{"compound": "strontium cadmium arsenide Sr2CdAs2", "space_group": "Cmc2_1, No. 36", "method": "HSE06", "calculated energy gap [eV]": 1.25}
{"compound": "MgSO4·H2O", "space_group": "C2/c, No. 15", "experimental value": "formation enthalpy = -1602.1 kJ/mol for MgSO4(H2O), or -1.845 eV/atom (kieserite, 298 K)", "method": "r2SCAN+rVV10", "heat of formation [eV/atom]": -1.84}
{"compound": "barium calcium phosphide BaCa2P2", "space_group": "P-3m1, No. 164", "method": "derived from diffusion Monte Carlo on cohesion (with LDA's fixed nodes) and from the RPA on formation and cohesion (on r2SCAN's orbitals)", "cohesive-energy deficit in the random-phase approximation (RPA) [eV/atom]": 0.19}
{"compound": "Al4GeO8", "space_group": "C2/m, No. 12", "method": "HSE06", "calculated Eg (direct) [eV]": 6.01}
{"compound": "wakefieldite (VYO4)", "experimental value": "band gap = 3.5 eV (host of activated phosphor), optical gap = 4.0 eV (approximate absorption edge)", "method": "HSE06", "calculated Eg (direct) [eV]": 4.49, "calculated energy gap including spin-orbit interaction [eV]": 4.49}
{"compound": "calcium aluminum oxide CaAl2O4", "space_group": "C2, No. 5", "method": "DD-RSH-CAM", "calculated energy gap [eV]": 8.30}
{"compound": "Ca3K2Si3O10", "space_group": "P-1, No. 2", "method": "G₀W₀@r2SCAN", "calculated minimum direct gap minus fundamental gap from G0W0, excluding exciton binding [eV]": 0.16}
{"compound": "RhBO3", "space_group": "R-3c, No. 167", "system": "(10-14) face", "method": "r2SCAN", "ionization potential [eV]": 6.33}
{"compound": "FeSbO4", "space_group": "I4_1md, No. 109", "system": "(310) face", "method": "r2SCAN", "remark": "may be polar", "γ_surf [J m⁻²]": 1.39}
{"compound": "intermetallic Ag5Zn4Al", "space_group": "P4/mmm, No. 123", "method": "r2SCAN", "net magnetic moment μ [μB per atom]": 0.00}
{"compound": "ScHBr2", "space_group": "P6_3/mmc, No. 194", "method": "diffusion Monte Carlo on cohesion (with LDA's fixed nodes)", "atomisation energy per atom calculated with diffusion QMC [eV/atom]": 3.79}
{"compound": "ZnSiBi2", "space_group": "I-42d, No. 122", "system": "(211) face", "method": "r2SCAN+rVV10", "γ_surf [J m⁻²]": 0.64}
{"compound": "magnesium zinc manganese oxide Mg6ZnMnO8", "space_group": "P4/mmm, No. 123", "system": "(100) face", "method": "r2SCAN+U", "γ_surf [J m⁻²]": 0.98}
{"compound": "calcium beryllium oxide Ca12Be17O29", "space_group": "F-43m, No. 216", "method": "r2SCAN", "heat of formation [eV/atom]": -3.06}
{"compound": "Ga2GeTe", "space_group": "I-42d, No. 122", "method": "DD-RSH-CAM with spin-orbit coupling", "calculated Eg^dir − Eg (DD-RSH-CAM) [eV]": 0.00}
{"compound": "sodium scandium selenide NaScSe2", "space_group": "R-3m, No. 166", "system": "(10-14) face", "method": "r2SCAN", "ionization potential [eV]": 5.25}